| formula | space group | system | theory | remark | formation enthalpy [eV] |
|---|---|---|---|---|---|
| α-NaAlO2 | R-3m | neutral Al vacancy, under +1.2% of biaxial strain in the (0001) plane (on the ordered crystal's own axes), 28-atom cell, from the pure elements | PBE | - | 11.2 |
| Ga2NAs | P-4m2 | neutral nitrogen self-interstitial, 32-atom supercell, referenced to the pure elements | PBE+D3(BJ) | doubtful: it includes the strain energy of another functional's geometry | 0.5 |
| B20 CoGe | - | neutral germanium monovacancy, in the cobalt-rich limit, using a cell of 32 atoms | LDA | doubtful: it includes the strain energy of another functional's geometry | 1.6 |
| pyrite-type NiAs2 | - | neutral arsenic monovacancy, in the arsenic-rich limit, using a cell of 24 atoms | PET-MAD-S 1.6 (machine-learned potential) | - | 2.1 |
| 4H-Ge | P63/mmc | neutral lithium interstitial, 32-atom supercell, referenced to the pure elements | r²SCAN | doubtful: it includes the strain energy of another functional's geometry | -0.1 |
| YAu4Ag | F-43m | neutral Y-on-Au antisite, 24-atom cell, from the pure elements | LDA | doubtful: it includes the strain energy of another functional's geometry | -0.9 |
| Ga2AlAs2Sb | Imm2 | neutral arsenic monovacancy (next to 2 Al and 2 Ga), 30-atom supercell, referenced to the pure elements | PBE | doubtful: it includes the strain energy of another functional's geometry | 3.1 |
| MnP-type PtSi | - | neutral silicon monovacancy, (001) biaxial strain ε = -2%, 32-atom cell, Pt-rich limit | SevenNet-l3i5 (machine-learned potential) | - | -0.7 |
| K2PtCl6-type Rb2WCl6 | - | neutral rubidium monovacancy, 36-atom supercell, referenced to the pure elements | r²SCAN | - | 3.1 |
| HfTiN2 | P4/mmm | neutral hafnium monovacancy, 32-atom supercell, referenced to the pure elements | PBE | doubtful: it includes the strain energy of another functional's geometry | 3.3 |
| Fe2Pt3Ni3 | P-4m2 | neutral Fe vacancy (next to 8 Ni and 4 Pt), under -2% of biaxial strain in the (001) plane, 32-atom cell, from the pure elements | SevenNet-l3i5 (machine-learned potential) | - | 1.4 |
| AgFeGa4Se8 | C2 | neutral iron self-interstitial, 28-atom supercell, referenced to the pure elements | PET-OMat-S (machine-learned potential) | - | 0.1 |
| Hf2SSe3 | P3m1 | neutral hafnium self-interstitial, 24-atom supercell, referenced to the pure elements | LDA | doubtful: it includes the strain energy of another functional's geometry | -1.7 |
| MgZnO2 | R-3m | neutral oxygen self-interstitial, in-plane biaxial strain of -1.6%, (0001) orientation (pseudocubic {111}), 28-atom simulation cell, elemental phases as reference | PBE | - | 2.4 |
| CrNbC2 | R-3m | neutral oxygen interstitial, 28-atom supercell, referenced to the pure elements | r2SCAN+rVV10 | doubtful: it includes the strain energy of another functional's geometry | 3.3 |
| GeSi4 | R3m | neutral silicon self-interstitial, in the germanium-rich limit, using a cell of 30 atoms | PBEsol | doubtful | 3.2 |
| C | R-3m | neutral monovacancy (site 2 of 2), 36-atom supercell, referenced to the pure elements | SCC-DFTB+LJ (tight binding) | doubtful: it includes the strain energy of another functional's geometry | 8.1 |
| Ca4Te3Se | Pm-3m | neutral selenium monovacancy, 32-atom supercell, referenced to the pure elements | PBE | doubtful: it includes the strain energy of another functional's geometry | 4.5 |
| δ-AuSn | P63/mmc | neutral Sn vacancy, 32-atom cell, Au-rich | optB88-vdW | doubtful: it includes the strain energy of another functional's geometry | 1.0 |
| NaLiAu2Ge2 | Imm2 | neutral gold monovacancy, 24-atom supercell, referenced to the pure elements | r²SCAN | doubtful: it includes the strain energy of another functional's geometry | 1.3 |
| W2MoSi6 | Fmmm | neutral tungsten monovacancy, 27-atom supercell, referenced to the pure elements | r2SCAN+SOC | doubtful: it includes the strain energy of another functional's geometry | 3.6 |
| Pt3TeSSe4 | Cm | neutral tellurium-on-selenium antisite defect (site 4 of 4), 27-atom supercell, referenced to the pure elements | LDA | doubtful: it includes the strain energy of another functional's geometry | 0.3 |
| B2 RuAl | Pm-3m | neutral ruthenium-on-aluminum antisite defect, in the aluminum-rich limit, using a cell of 32 atoms | PET-OMAD-S (machine-learned potential) | - | 3.0 |
| Hf2TiN3 | P-3m1 | neutral nitrogen monovacancy (next to 3 Hf and 3 Ti), 24-atom supercell, referenced to the pure elements | PBEsol | - | 3.3 |
| CSi4 | C2/m | neutral silicon monovacancy (site 2 of 4), in the silicon-rich limit, using a cell of 30 atoms | r2SCAN+rVV10 | - | 1.2 |
| CdHg2S3 | P3m1 | neutral S interstitial, 24-atom cell, from the pure elements | LDA | - | 1.3 |
| alpha-MoSi2 | I4/mmm | neutral carbon interstitial, in the silicon-rich limit, using a cell of 27 atoms | SevenNet-l3i5 (machine-learned potential) | - | 2.6 |
| InGa3Se3S | P3m1 | neutral hydrogen interstitial, 32-atom supercell, referenced to the pure elements | PBE+D3(BJ) | - | 1.5 |
| CuPt-ordered Ga2PAs | R3m | neutral gallium-on-arsenic antisite defect, 28-atom supercell, referenced to the pure elements | PW91 | doubtful: it includes the strain energy of another functional's geometry | 2.2 |
| HfTa2Nb2C5 | Cm | neutral carbon monovacancy (site 5 of 5), 30-atom supercell, referenced to the pure elements | PBE | doubtful: it includes the strain energy of another functional's geometry | 0.5 |
| W2Mo3N5 | P-6m2 | neutral nitrogen monovacancy (next to 6 Mo), 40-atom supercell, referenced to the pure elements | SevenNet-l3i5 (machine-learned potential) | - | 1.5 |
| AuCuSn2 | P3m1 | neutral copper-on-tin antisite defect (site 4 of 6), 36-atom supercell, referenced to the pure elements | r²SCAN | doubtful | 1.1 |